* YPS(100) [#62]: r2SCAN surface energy 0.45 J/m²